Calculated properties

1. Bi4P (space group I4/mmm): DFT-PBE ρ 10.09 g/cm^3, mean distance to the closest neighbouring atom 3.208 Å, cell parameter a 3.659 Å, cell length c 21.31 Å, average P-site bond length (8 nearest neighbors) 3.066 Å
2. NaLaHf2O6 (space group I-42m): SevenNet-l3i5 (machine-learned potential) volume per atom 13.5 A^3/atom